r2SCAN with semicore states run on non-crystalline Ga-Zn oxide of metal composition Ga:Zn = 5:1, O atom (bonded to 1 Ga and 2 Zn at 1.82 to 1.94 Å), pristine, quenched model 7 (remark: such values missed their lab check; a learned potential made the glass) finished: ¹⁷O quadrupole coupling constant (C_Q) = 4.75 MHz
LAK on r2SCAN geometries run on non-crystalline In-Zn oxide of metal composition In:Zn = 1:2, O atom (bonded to 2 In and 1 Zn; 2.84 Å from the defect) at an O vacancy holding one H (charge -1; as H on metal; the missing O was bonded to 3 In and 2 Zn; nearest metals In at 1.8 Å, Zn at 2.1 Å, In at 2.3 Å, In at 2.8 Å and Zn at 2.9 Å) (remark: such values missed their lab check; a learned potential made the glass; it may ionize in a larger cell; metals trap two of the electrons, and in HSE06 such forms are almost never as stable as charge +1) finished: ¹⁷O quadrupole coupling constant (C_Q) = 3.10 MHz
r2SCAN run on non-crystalline In-Zn oxide of metal composition In:Zn = 1:3, O atom (bonded to 1 In and 3 Zn; 3.88 Å from the defect) at interstitial H (charge -1; as H on metal; nearest metals Zn at 1.6 Å, In at 1.9 Å, Zn at 2.4 Å, Zn at 3.1 Å and Zn at 3.4 Å) (remark: such values missed their lab check; a learned potential made the glass; usually not the lowest form at this charge) finished: ¹⁷O quadrupole coupling constant (C_Q) = -2.52 MHz, η_Q = 0.60
LAK on r2SCAN geometries run on non-crystalline In-Ga oxide of metal composition In:Ga = 1:5, O atom (bonded to 1 In and 2 Ga at 1.84 to 2.19 Å), pristine, quenched model 8 (remark: such values missed their lab check; a learned potential made the glass) finished: ¹⁷O quadrupole coupling constant (C_Q) = 5.21 MHz
LAK on r2SCAN geometries run on non-crystalline In-Ga oxide of metal composition In:Ga = 1:1, O atom (bonded to 1 In and 2 Ga; 1.54 Å from the defect) at interstitial H (charge -1; as a hydroxyl; nearest metals Ga at 2.5 Å, In at 2.5 Å, In at 2.7 Å, In at 2.7 Å and In at 2.8 Å) (remark: such values missed their lab check; a learned potential made the glass; it may ionize in a larger cell; metals trap two of the electrons, and in HSE06 such forms are almost never as stable as charge +1; includes a lasting rearrangement of the glass; the sign means little, as η is near 1) finished: ¹⁷O quadrupole coupling constant (C_Q) = -3.20 MHz
r2SCAN run on amorphous Ga-Zn oxide (Ga:Zn = 1:1), O atom (bonded to 2 Ga and 2 Zn; 2.94 Å from the defect) at an O vacancy holding one H (charge +1; as H on metal; the missing O was bonded to 1 Ga and 2 Zn; nearest metals Zn at 1.7 Å, Zn at 2.0 Å, Ga at 2.9 Å, Ga at 3.0 Å and Ga at 3.4 Å) (remark: such values missed their lab check; a learned potential made the glass) finished: ¹⁷O quadrupole coupling constant (C_Q) = 3.32 MHz, η_Q = 0.42
LAK on r2SCAN geometries run on amorphous In-Ga-Zn oxide (In:Ga:Zn = 2:1:1), O atom (bonded to 2 In and 1 Zn at 1.96 to 2.10 Å), defect-free, quenched sample 8 (remark: such values missed their lab check; a learned potential made the glass) finished: ¹⁷O quadrupole coupling constant (C_Q) = 5.40 MHz
HSE06 on r2SCAN geometries run on amorphous In-Ga oxide (In:Ga = 2:1), O atom (bonded to 2 In and 1 Ga; 3.56 Å from the defect) at an O vacancy holding one H (charge +1; as H on metal; the missing O was bonded to 3 In and 1 Ga; nearest metals In at 2.2 Å, In at 2.2 Å, In at 2.2 Å, Ga at 2.3 Å and Ga at 4.0 Å) (remark: such values missed their lab check; a learned potential made the glass) finished: ¹⁷O quadrupole coupling constant (C_Q) = 5.14 MHz
LAK on r2SCAN geometries run on amorphous Ga2O3, O atom (bonded to 3 Ga at 1.82 to 1.94 Å), defect-free, quenched sample 7 (remark: such values missed their lab check; a learned potential made the glass) finished: ¹⁷O quadrupole coupling constant (C_Q) = 4.84 MHz
r2SCAN run on amorphous phase of In-Ga-Zn-O with 1:3:6 cation stoichiometry, O atom (bonded to 1 Ga and 3 Zn; 3.44 Å from the defect) at interstitial H (charge +1; as a hydroxyl; nearest metals Zn at 2.3 Å, Zn at 2.4 Å, Zn at 2.8 Å, Zn at 2.9 Å and In at 2.9 Å) (remark: such values missed their lab check; a learned potential made the glass) finished: ¹⁷O quadrupole coupling constant (C_Q) = -2.13 MHz, η_Q = 0.41
HSE06 on r2SCAN geometries run on non-crystalline In-Ga oxide of metal composition In:Ga = 1:2, O atom (bonded to 3 In and 1 Ga; 2.64 Å from the defect) at an O vacancy holding one H (charge -1; as H on metal; the missing O was bonded to 1 In and 2 Ga; nearest metals Ga at 1.5 Å, In at 1.6 Å, Ga at 2.3 Å, Ga at 3.3 Å and In at 3.4 Å) (remark: such values missed their lab check; a learned potential made the glass; metals trap two of the electrons, and in HSE06 such forms are almost never as stable as charge +1) finished: ¹⁷O quadrupole coupling constant (C_Q) = 3.00 MHz
HSE06 on r2SCAN geometries run on non-crystalline Ga-Zn oxide of metal composition Ga:Zn = 1:5, O atom (bonded to 4 Zn; 3.16 Å from the defect) at an O vacancy holding one H (charge +1; as H on metal; the missing O was bonded to 5 Zn; nearest metals Zn at 2.1 Å, Zn at 2.1 Å, Zn at 2.4 Å, Zn at 2.4 Å and Zn at 2.8 Å) (remark: such values missed their lab check; a learned potential made the glass) finished: ¹⁷O quadrupole coupling constant (C_Q) = -1.59 MHz